Simulation summary

- beta-manganese(II) selenide: r2SCAN formation energy -0.94 eV/atom; vs measured: MnSe (Fm-3m): formation enthalpy = -37 kcal/mol (298 K)
- trigonal manganese diiodide (MnI$_2$) (P$\bar{3}$m1): r2SCAN+U+rVV10 formation energy -0.85 eV/atom; vs measured: formation enthalpy = -59.3 kcal/mol (298 K)
- hydrophilite (calcium chloride): r2SCAN+rVV10 formation energy -2.80 eV/atom; vs measured: formation enthalpy = -796 kJ/mol, or -2.75 eV/atom (deformed rutile, 298 K)
- orthorhombic TlTaWO$_6$ (thallium tantalum tungsten oxide) (Ima2): r2SCAN formation energy -2.46 eV/atom
- orthorhombic CuInZrS$_3$ (copper indium zirconium sulfide) (Cmcm): r2SCAN formation energy -1.11 eV/atom
- tetragonal Hg$_2$SnSiP$_4$ (I$\bar{4}$): r2SCAN formation energy -0.06 eV/atom
- Cu2CdGeTe2Se2 (Fmm2): r2SCAN+rVV10 formation energy -0.28 eV/atom
- Fe2O2(TeO3) (P21/c): r2SCAN+U formation energy -1.50 eV/atom
- triclinic CaBi$_2$F$_{12}$ (calcium bismuth fluoride) (P$\bar{1}$): r2SCAN+rVV10 formation energy -2.48 eV/atom
- hexagonal KCd(CO$_3$)F (P$\bar{6}$c2): r2SCAN formation energy -1.94 eV/atom
- FeB-type hafnium monosilicide: r2SCAN formation energy -0.86 eV/atom; vs measured: formation enthalpy = -34 kcal/mol (298 K, listed as formation energy)
- monoclinic Nd$_2$MgRuO$_6$ (neodymium magnesium ruthenium oxide) (P2$_1$/c): r2SCAN formation energy -2.83 eV/atom
- Ni2Te3O8 (C2/c): r2SCAN+U formation energy -1.23 eV/atom
- monoclinic LiSr$_2$Fe$_2$N$_3$ (lithium strontium iron nitride) (C2/c): r2SCAN formation energy -0.70 eV/atom
- monoclinic ordered Bi$_2$Se$_{2.5}$S$_{0.5}$ (C2/m): r2SCAN+rVV10 formation energy -0.35 eV/atom
- monoclinic SrNi$_2$(PO$_4$)$_2$·2H$_2$O (C2/m): r2SCAN+U formation energy -2.02 eV/atom
- orthorhombic SrCaZnAs$_2$ (strontium calcium zinc arsenide) (Cmc2$_1$): r2SCAN+rVV10 formation energy -1.19 eV/atom
- tetragonal Sr$_2$Cu$_3$O$_4$Cl$_2$ (I4/mmm): r2SCAN formation energy -1.77 eV/atom
- orthorhombic Sc$_3$As$_2$ (scandium arsenide) (Pnma): r2SCAN formation energy -1.32 eV/atom
- tetragonal silver iron sulfide (AgFeS$_2$) (I$\bar{4}$2d): r2SCAN formation energy -0.44 eV/atom
- monoclinic La$_2$TiVO$_6$ (lanthanum titanium vanadium oxide) (P2$_1$/c): r2SCAN+U formation energy -3.46 eV/atom
- monoclinic Pb$_2$PdCl$_6$ (lead palladium chloride) (P2$_1$/c): r2SCAN+rVV10 formation energy -1.21 eV/atom
- triclinic BaAl$_2$SiS$_6$ (P1): r2SCAN formation energy -1.44 eV/atom
- Na2CrCl4 (P21/c): r2SCAN+U formation energy -1.77 eV/atom
- elpasolite K$_2$NaCrF$_6$: r2SCAN+U formation energy -3.15 eV/atom
- BaI2·2H2O (C2/c): r2SCAN formation energy -1.43 eV/atom; vs measured: formation enthalpy = -1218 kJ/mol for BaI2(H2O)2, or -1.403 eV/atom (monoclinic, 298 K)
- monoclinic Ag$_2$Ga$_2$Se$_3$S (C2): r2SCAN formation energy -0.56 eV/atom
- Cs3YF6 (I4/mmm): r2SCAN formation energy -3.49 eV/atom
- Na3MnF6 (P21/c): r2SCAN+U formation energy -2.95 eV/atom
- Sr3Sc2TeO9 (P-3m1): r2SCAN formation energy -3.00 eV/atom
- monoclinic CuNb$_3$O$_8$ (copper niobium oxide) (P2$_1$/c): r2SCAN formation energy -2.57 eV/atom
- trigonal LaCuZnAs$_2$ (lanthanum copper zinc arsenide) (P3m1): r2SCAN formation energy -0.85 eV/atom